Task: estimate the r2SCAN result for O interstitial close to the Si(110)/SiO2 interface (2.0 Å into the Si from interface 1, bonded to 2 Si at charge 0, Fermi level at the VBM of Si, against O2 molecules) (remark: one site in one model; not checked against measurements).
Answer: defect formation energy E_f for q = 0 -3.36 eV

Task: estimate the HISS result for oxygen vacancy (V_O) close to the interface between amorphous HfO2 and amorphous In3GaZn2O8 (1.2 Å from interface 2 in a-HfO2, coordinated by 3 Hf, E_F at the a-In3GaZn2O8 VBM, chemical potential referenced to O2 molecules) (remark: one site in one model; the defect moves or rebonds away from this site; a lower structure may be missing; not checked against measurements).
Answer: defect formation energy E_f for q = +2 -3.44 eV

Q: What does r2SCAN give for F_i in amorphous InGaZnO4 with a low mass density of 4.75 g/cm³ (site occupied as fluoride at defect charge -1, F shared by two Zn cations 2.00 and 2.07 Å away, electron chemical potential at the CBM, ½F2 reference state) (remark: a learned potential made the glass; not checked against measurements; one site in one model)?
A: The E^f (q = -1) is -3.34 eV.

Task: estimate the optB88-vdW//rev-vdW-DF2 result for CCH2CH2C on Ir(111) with 5.8 preadsorbed O atoms per nm² (simulation cell of 1.03 nm² in the surface plane) (remark: the same calculation in rev-vdW-DF2 missed its lab check on clean surfaces).
Answer: ΔE_form (ref. CH4(g) and H2(g)) 3.59 eV and coverage-induced change in adsorption energy from the clean surface (positive if weaker) 0.82 eV

Q: What does rev-vdW-DF2 give for SiH on Ni(111) (remark: this method missed its lab check)?
A: The ΔE_form (ref. SiH4(g) and H2(g)) is -1.22 eV.

Task: estimate the optB88-vdW//rev-vdW-DF2 result for CH3C(C)N adsorbed on Al-terminated Al3Ta(110) (remark: the same calculation in rev-vdW-DF2 missed its lab check).
Answer: formation energy taking CH4(g), NH3(g) and H2(g) as reference states 2.78 eV

Q: What does HSE06 give for V_O near the SiO2/Si3N4 interface (a-Si3N4, 0.2 Å from interface 1, 2-Si-bonded site, E_F at a-Si3N4 VBM, chemical potential from the O2 molecule) (remark: one site in one model; the carrier is trapped on other atoms nearby; not checked against measurements)?
A: The defect formation energy E_f for q = -1 is 8.55 eV.

Q: What does r2SCAN+rVV10//rev-vdW-DF2 give for CH3NC adsorbed on the ScSi (010) face terminated by scandium and silicon (c axis shortest, b axis longest) (remark: the same calculation in rev-vdW-DF2 missed its lab check)?
A: The formation energy taking CH4(g), NH3(g) and H2(g) as reference states is 2.53 eV.